Computed values

compound	space group	system	method	remark	result
SrCr₂As₂	I4/mmm, no. 139	+3.6% uniaxial deformation along [001]	PET-OMat-S (machine-learned potential)	doubtful: it relaxed to a cell whose proportions differ from the given one's by over 8%	cell volume per atom 20.9 A^3/atom
ordered AlP₀.₇₅As₀.₂₅	P-4m2, no. 115	-	PBE	-	directional harmonic mean hole mass ⟨1/mh*⟩⁻¹ 0.334 m₀; modulus of rigidity (Hill average) 45.23 GPa; Young's modulus E in the Hill approximation 113.9 GPa; C11 147.9 GPa; C12 30.64 GPa